First-principles data

SevenNet-l3i5 (machine-learned potential) gives FeCoNi6 (No. 166) a heat of formation of 0.05 eV atom⁻¹.
DFT-PBEsol predicts that Sr2CaFeO4 (Pmmm) has a heat of formation of -2.27 eV atom⁻¹.
r²SCAN+D3(BJ) predicts that rock-salt GeC has a heat of formation of 1.20 eV atom⁻¹.
DFT-PBE gives Ba2SrHf3O9 (Cmmm) (remark: doubtful: it includes the strain energy of another functional's geometry) a heat of formation of -3.42 eV atom⁻¹.
DFT (LDA) gives NbSi3C3Sn (P3m1) (remark: doubtful: it includes the strain energy of another functional's geometry) a heat of formation of 0.10 eV atom⁻¹.
DFT-PBEsol predicts that Ta2VAl9 (No. 69) has a heat of formation of -0.29 eV atom⁻¹.
DFT (LDA) predicts that ZrTi7Si8 (No. 47) has a heat of formation of -0.62 eV atom⁻¹.
MACE-MPA-0 (machine-learned potential) gives TlPbI2Br (No. 11) a heat of formation of -0.83 eV atom⁻¹.
DFT-PBE gives Au3In2Ag (No. 12) (remark: doubtful: it includes the strain energy of another functional's geometry) a heat of formation of -0.05 eV atom⁻¹.
DFT-PBE predicts that Cu2AuIn (No. 216) has a heat of formation of 0.00 eV atom⁻¹.
DFT (LDA) predicts that FeWN2 (No. 187) (remark: doubtful: it includes the strain energy of another functional's geometry) has a heat of formation of -0.59 eV atom⁻¹.
DFT-PBE gives LuYNi8B8 (No. 115) a heat of formation of -0.45 eV atom⁻¹.
PET-OMAD-S (machine-learned potential) gives Ga2InBi3 (No. 164) a heat of formation of 0.09 eV atom⁻¹.
PET-OMAD-S (machine-learned potential) predicts that Li2PbIn (No. 123) has a heat of formation of -0.30 eV atom⁻¹.
SCAN predicts that Li2SbAsO6 (No. 148) (ordered R-3 structure with 100% unlike-atom pairs) has a heat of formation of -1.82 eV atom⁻¹.
SevenNet-l3i5 (machine-learned potential) gives W3MoGeSi7 (No. 8) a heat of formation of -0.34 eV atom⁻¹.
SCAN gives CoPtSi4 (No. 166) (remark: doubtful: it includes the strain energy of another functional's geometry) a heat of formation of -0.51 eV atom⁻¹.
r²SCAN+SOC predicts that SnSi2CGe2 (No. 156) has a heat of formation of 0.25 eV atom⁻¹.
PET-OMat-S (machine-learned potential) gives Sn3SSeTe (No. 5) (ordered C2 structure with 57% unlike-atom pairs) a heat of formation of -0.37 eV atom⁻¹.
DFT-PBE gives CuSnAl (Fmmm) a heat of formation of 0.04 eV atom⁻¹.
DFT-PBEsol predicts that La4Mn3CoSi4 (Pmm2) has a heat of formation of -0.57 eV atom⁻¹.
DFT-PBEsol gives Li2SrNb2S7 (No. 139) a heat of formation of -1.12 eV atom⁻¹.
vdW-DF-cx gives MgCuO2 (No. 123) a heat of formation of -1.56 eV atom⁻¹.
DFT-PBEsol predicts that WPdGe (No. 189) (remark: doubtful: it includes the strain energy of another functional's geometry) has a heat of formation of 0.14 eV atom⁻¹.